{"formula": "Zr2GaSb3", "sg": "P-4m2", "case": "(110) surface", "xc": "r2SCAN", "E_surf [J/m2]": 1.1}
{"formula": "Sc2Se3 (scandium sesquiselenide)", "sg": "Fddd", "case": "(001) slab", "xc": "r2SCAN", "E_surf [J/m2]": 0.5}